With r²SCAN, we obtain for Ba4La12Ni16Sn29Sb3 [Cmm2] a net magnetic moment μ of 0.00 Bohr magnetons per atom.
Calculations on Ag16 Cd7 Ge8 Pd1 S32 [#1] with r2SCANh yield a D_calc of 4.80 g cm⁻³ and an energy above the convex hull of competing phases of 18 meV/atom.
With r²SCAN, we obtain for Cu2CdGeO4 [C2/c] an E_f of -1.17 eV atom⁻¹.
Calculations on a neutral vacancy on the Mn sublattice (VMn) in manganese(II) ferrocyanide [#162] with r²SCAN yield a vacancy-induced change in total magnetic moment of 3 μB.
With r²SCAN, we obtain for B3 F1 O5 Sr1 [#4] a shear elastic modulus of 89 GPa and an E of 215 GPa.
Calculations on Cs8 I6 Pd1 [#225] with r2SCAN+rVV10 yield a D_calc of 3.58 g cm⁻³, an energy above the convex hull of competing phases of 74 meV/atom and an atomization energy per atom of 2.66 eV atom⁻¹.
With r²SCAN, we obtain for Nb2 P1 S1 Ta6 [#99] an E_f of -0.41 eV atom⁻¹.
Calculations on Rb4Co2W2N7 [P-1] with r²SCAN yield an average surface energy γ_avg of the Wulff particle of 0.34 J m-2, a percentage of total facet area from the dominant form in the equilibrium morphology of 61 %, a flatness of the Wulff construction of 2.9, a crystal elongation from the Wulff construction of 1.07, a Wadell sphericity of the Wulff polyhedron of 0.72 and a formation energy at a particle size of 5 nm of -0.319 eV atom⁻¹.